Simulation summary

At the LC-ωPBE-D3(BJ)/SMD//B3LYP-D4 level, the solution-phase reaction HCl + SiH2(SiH3)2 → H2 + SiHCl(SiH3)2 (solvent: water) (undissociated species, c = 1 mol/L, pure H2O as implicit solvent only) (remark: checked against only a few measurements) shows a Δ_rG(25 °C) of -55.1 kJ/mol.

At the PBE0-D3(BJ)/SMD//B3LYP-D4 level, the solution-phase reaction Si(OCH3)(OSiH3)3 + H2O → Si(OH)(OCH3)(OSiH3)2 + SiH3(OH) (solvent: water) (undissociated species, c = 1 mol/L, pure H2O as implicit solvent only) (remark: checked against only a few measurements) shows a Δ_rG(25 °C) of 6.6 kJ/mol.

According to DLPNO-CCSD(T)/CBS//B3LYP-D4 plus ωB97M-V/SMD solvation, the solution-phase reaction Si(CH3)(OSiH3)3 + HF → SiF(CH3)(OSiH3)2 + SiH3(OH) (solvent: water) (undissociated species, c = 1 mol/L, pure H2O as implicit solvent only) (remark: checked against only a few measurements; the continuum hydrates HF too weakly) has a Δ_rG(25 °C) of -29.7 kJ/mol.

According to ωB97M-V/SMD//B3LYP-D4, the aqueous reaction HF + H8OSi4 (SMILES O[SiH]1[SiH2][SiH2][SiH2]1) → SiHF(OH)(SiH2SiH2SiH3) (undissociated species, c = 1 mol/L, pure H2O as implicit solvent only) (remark: checked against only a few measurements; the continuum hydrates HF too weakly) has a Δ_rG(25 °C) of -161.1 kJ/mol and an electronic energy difference ΔE_el (products minus reactants) of -194.4 kJ/mol.

According to ωB97M-V/SMD//B3LYP-D4, the conversion of H2O2 + Ge(OH)3(OGe(OH)3) to Ge(OH)3(OOH) + Ge(OH)4 in water (undissociated species, c = 1 mol/L, pure H2O as implicit solvent only) (remark: checked against only a few measurements) has a Δ_rG(25 °C) of 13.9 kJ/mol and an electronic energy difference ΔE_el (products minus reactants) of 24.0 kJ/mol.

According to LC-ωPBE-D3(BJ)/SMD//B3LYP-D4, the aqueous reaction H3PO4 + Ga(OH)2(SbH2)(H2O) → P(O)(OH)2(OGa(OH)2(H2O)) + SbH3 (undissociated molecules at 1 mol/L in pure water, no explicit solvent) (remark: checked against only a few measurements) has a Δ_rG(25 °C) of -38.8 kJ/mol.

According to DLPNO-CCSD(T)/CBS//B3LYP-D4 plus ωB97M-V/SMD solvation, the solution-phase reaction HF + Si(OH)3(NH2) → NH3 + SiF(OH)3 (solvent: water) (undissociated species, c = 1 mol/L, pure H2O as implicit solvent only) (remark: checked against only a few measurements; the continuum hydrates HF too weakly) has a Δ_rG(25 °C) of -80.0 kJ/mol.

At the ωB97M-V/C-PCM//B3LYP-D4 level, the aqueous reaction HOCl + SiH2(SiH3)2 → HCl + SiH(OH)(SiH3)2 (undissociated molecules at 1 mol/L in pure water, no explicit solvent) (remark: checked against only a few measurements) shows a Δ_rG(25 °C) of -314.2 kJ/mol.

According to ωB97M-V/SMD//B3LYP-D4, the solution-phase reaction HF + SiCl(OH)3 → HCl + SiF(OH)3 (solvent: water) (undissociated species, c = 1 mol/L, pure H2O as implicit solvent only) (remark: checked against only a few measurements; the continuum hydrates HF too weakly) has a Δ_rG(25 °C) of -43.9 kJ/mol and an electronic energy difference ΔE_el (products minus reactants) of -37.9 kJ/mol.

At the LC-ωPBE-D3(BJ)/SMD//B3LYP-D4 level, the aqueous reaction H2O + H9N3O2Si3 (SMILES O[Si]1(O)N[SiH2]N[SiH2]N1) → Si(OH)3(NHSiH2NHSiH2NH2) (undissociated species, c = 1 mol/L, pure H2O as implicit solvent only) (remark: checked against only a few measurements) shows a Δ_rG(25 °C) of -25.5 kJ/mol.

According to ωB97M-V/SMD//B3LYP-D4, the aqueous reaction HOCl + GeH2(GeH3)2 → HCl + GeH(OH)(GeH3)2 (undissociated molecules at 1 mol/L in pure water, no explicit solvent) (remark: checked against only a few measurements) has a Δ_rG(25 °C) of -266.3 kJ/mol and an electronic energy difference ΔE_el (products minus reactants) of -272.4 kJ/mol.

According to ωB97M-V/C-PCM//B3LYP-D4, the aqueous reaction HCl + In(OH)2(OGa(OH)2(H2O))(H2O) → Ga(OH)3(H2O) + InCl(OH)2(H2O) (undissociated molecules at 1 mol/L in pure water, no explicit solvent) (remark: checked against only a few measurements) has a Δ_rG(25 °C) of -47.0 kJ/mol.